Computed values

We ran r²SCAN+rVV10 on one H2 molecule in hydrogenated a-C containing 36 atom % H (C96H54 supercell) (remark: this method missed its lab check on average over such films; the glass is a bond-switching model) and found that its activation energy for permeation, from the gas phase to the top of the easiest path through the glass (median of 5 cells) is 0.62 eV, its E_top − E_gas for permeation, ZPE included (highest point of the easiest path through the glass above the free-gas level, 5-cell median) is 0.75 eV, its 5-cell median of the bottleneck energy on the easiest diffusion path through the glass, relative to the most stable site is 0.77 eV and its zero-point-corrected migration barrier (maximum along the most favorable pathway through the glass, referenced to the deepest site, median of 5 simulation cells) is 0.84 eV.
When Cu self-diffusion along the Σ19 (331)[1-10] symmetric tilt grain boundary in fcc Cu is calculated with RPBE (remark: the same calculation in r2SCAN missed its lab check), the activation energy for Cu vacancy migration along [1-10] is 0.21 eV, the activation energy for Cu vacancy migration along [11-6] is 0.27 eV, the self-interstitial migration barrier along [1-10] (Cu) is 0.30 eV and the self-interstitial migration barrier along [11-6] (Cu) is 0.43 eV.
When the band of the N-H stretch of weakly hydrogen-bonded NH bonded to three Al (one mode per cell) at the reacting site before the step N-H* + Hf(NEtMe)4 → N-Hf(NEtMe)3* + HNEtMe on AlN(10-10), with one NH2 on each top Al and one H on each top N (0.9 nm² cell) is calculated with r²SCAN+rVV10, the wave number (harmonic) is 3293 cm-1 and the harmonic wavenumber after deuteration (H → D) is 2404 cm-1.
When the gas-phase dissociative ionization e⁻ + ZrEtCl → ZrEt + Cl⁺ + 2 e⁻ is calculated with ωB97M-V//ωB97X-D3(BJ) (remark: not checked against measurements; a ground state's spin is unsure), the reaction threshold energy from thermochemistry at 0 K is 18.25 eV.
We ran RPBE//rev-vdW-DF2 on the reaction Ir(C2H4)2(acac)* → Ir(CH3C(O)CC(CH3)O)(C2H4)2* + H* on Ir(111) (acac: acetylacetonate) (remark: this method puts whole depositions too far uphill) and found that its reaction energy at infinite separation of the adsorbed species is -0.49 eV.
We ran HSE06 on r²SCAN geometries on an In atom (bonded to 5 O; 2.73 Å from the defect) at interstitial H (charge -1; as H on metal; nearest metals Zn at 1.6 Å, Zn at 1.7 Å, In at 2.7 Å, In at 3.4 Å and Ga at 3.6 Å) in amorphous phase of In-Ga-Zn-O with 5:1:6 cation stoichiometry (remark: such values missed their lab check, which had only other elements; a learned potential made the glass; usually not the lowest form at this charge; includes a lasting rearrangement of the glass) and found that its ¹¹⁵In quadrupole coupling C_Q (eQV_zz/h) is 143 MHz.
When the reaction [C4H12NSi]* + Mo(cht)(CO)3 → [C4H12NSi]Mo(cht)(CO)2* + CO (Mo(cht)(CO)3 = tricarbonyl(cycloheptatriene)molybdenum) at a full inhibitor layer of bis(dimethylamino)dimethylsilane (bound by SiMe2(NMe2)2 + H* → SiC4H12N* + C2H7N; 1.8 per nm²) on OH-terminated amorphous Al2O3 (7.2 OH nm⁻²) (simulation cell cross-section 1.11 nm²) is calculated with r²SCAN+rVV10 (remark: not checked against measurements; a spectator ligand has slipped on or left its metal; an unconfirmed saddle; one patch of a glass that a learned potential made; the slab has a lower form), the ETS relative to the separated reactants is 1.13 eV and the ETS − EIS, with the adsorbed state as initial state (IS) is 1.80 eV.
When the nearest metal to an H on metal at an O vacancy holding one H (charge +1) in amorphous InGaZnO4 generated with a cooling rate of 3 K/ps is calculated with r²SCAN (remark: such values missed their lab check; a learned potential made the glass; most sites include a lasting rearrangement of the glass), the site-averaged magnitude of the ⁷¹Ga NMR quadrupolar coupling C_Q (9 such Ga sites) is 16.5 MHz, the smallest magnitude of the ⁷¹Ga quadrupole coupling constant C_Q over 9 sites where the metal is Ga is 10.0 MHz, the highest gallium-71 quadrupolar coupling magnitude C_Q across 9 sites where the atom is gallium is 21.8 MHz and the site-to-site variation (1σ) in the magnitude of the ⁷¹Ga nuclear quadrupole coupling constant C_Q among 9 gallium sites is 3.8 MHz.
When the transition state of the gas-phase protolysis MoOCl4 + CH3OH → MoO(CH3O)Cl3 + HCl (singlet path) is calculated with ωB97X-D3(BJ), the r_H–Cl (forming bond) is 1.51 angstrom and the Mayer bond order of the forming H-Cl bond is 0.58.
When the aqueous-phase equilibrium with reactants [Cu(H2O)4]⁺ + C2H3N3 and products [Cu(C2H3N3)(H2O)2]⁺ + 2 H2O (ligand, in any protonation state: 1,2,4-triazole) is calculated with r²SCAN-D4/SMD//B3LYP-D4 with 12 explicit outer waters (remark: the same calculation in ωB97M-V/SMD missed its lab check; the method's mean absolute error on like measurements is 1.9 log units; a structure keeps a stray imaginary mode), the log10 of the complex formation constant at 25 °C is 5.4.
When a Zn atom (bonded to 3 O at 1.84 to 2.00 Å; 0.5 Å into the amorphous InGaZnO4 from the interface) in a stack of amorphous InGaZnO4 with an amorphous HfO2 overlayer is calculated with HSE06 ΔSCF (remark: atoms' shifts narrowly missed their lab check; one small model of the interface), the Zn 2p binding energy shift relative to the average inside the amorphous InGaZnO4 is -0.43 eV.
We ran ωB97X-D3(BJ) on the gas-phase ligand exchange Cu(P(CH3)3)(acac) + AlH3 → CuH(P(CH3)3) + AlH2(acac) (acac: acetylacetonate) and found that its bond length r(Cu–O) (reactant 1, reacting bond) is 1.99 angstrom, its Mayer bond index for the Cu-O bond that reacts in the first reactant is 0.83, its Hirshfeld charge of Cu in the first reactant is 0.29 e, its Al–H bond length (reacting bond, second reactant) is 1.59 angstrom, its Al–H Mayer bond order in the second reactant (reacting bond) is 0.95 and its charge on the aluminum centre in the second reactant by Hirshfeld partitioning is 0.49 e.
We ran r²SCAN+rVV10 on RuO4 adsorbed on (0001)-oriented β-Si3N4 surface exposing 6.0 Si-H sites/nm² and 6.0 NH sites/nm² (simulation cell cross-section 1.50 nm²) (remark: an electron probably moves on adsorption) and found that its d(Ru_ads–N_surf), shortest is 3.31 angstrom and its adsorbate net charge from Bader analysis is -0.17 e.
We ran optB86b-vdW on r²SCAN geometries on Zn migration by the vacancy mechanism in TiN (Fm-3m) (on N's site, paired with a vacancy of N) (remark: the same calculation in r2SCAN missed its lab check) and found that its extrinsic diffusion activation energy (fixed vacancy concentration) is 2.78 eV.
When the etch step (*CH2)(*O)2SiF + HF(g) + NH3(g) → (*CH2)(*O)SiF2 + *OH + NH3(g) (HF breaking the Si-O back bond, with NH3 as the proton's relay; CH2 in place of one of the site's O neighbours) on low-cristobalite SiO2(101) carrying 4.9 single silanol (≡Si–OH) sites per nm² (supercell cross-section 1.63 nm²) is calculated with HSE06-D3(BJ)//r²SCAN+rVV10 with a CCSD(T) cluster correction (remark: r2SCAN+rVV10 missed its lab check on barriers), the TS energy relative to isolated reactants is -0.24 eV and the reverse activation energy from an intermediate is 0.18 eV.
When Mo-doped stepped Ru(10-15) (one dopant atom on the Ru site 2.3 Å below the surface) is calculated with rev-vdW-DF2, the vertical position of Mo above the clean surface's outermost atoms is -2.25 angstrom, the distance of Mo from the ideal lattice position is 0.04 angstrom, the distance from the molybdenum atom to its nearest ruthenium neighbor is 2.52 angstrom, the partial charge on Mo from Bader analysis is 0.82 e and the largest host-lattice atomic displacement u_max is 0.03 angstrom.